DFT results

crystal, space group, system, theory, vibrational energy ħω of He in the fixed host (lowest of three modes) [meV], vibrational energy ħω of He in the fixed host (middle of three modes) [meV], vibrational energy ħω of He in the fixed host (highest of three modes) [meV]
TiC (titanium(IV) carbide), "Fm-3m, cubic", "He bound to the Ti vacancy, He environment: 5 Ti + 14 C, off-lattice host C", r2SCAN, 28, 32, 49